Computed values

With DFT (r2SCAN), we obtain for hexagonal BeZrB (space group P6̄m2) a volume of 12 Å^3/atom.